Crystal & Symmetry & Case & Method & Remark & Result \\
\hline
Rb2NaCuF6 & Fm-3m & Ag substituting for Cu, 1 in 4 & r2SCAN & - & lattice constant a 8.418 Å; average nearest-neighbor distance at the 6-coordinate dopant site 2.058 Å; per-atom volume change ΔV/V$_{0}$ 2.640 % \\
Ba$_{4}$PI$_{5}$ & #2 & $\mathrm{Se_{I}}$ defect (site 3 of 3), 1 in 15 & revPBE0 & doubtful: differences from other cells or methods may come from unequal k-meshes, smearings or other settings & maximum local spin moment 0.326 μB \\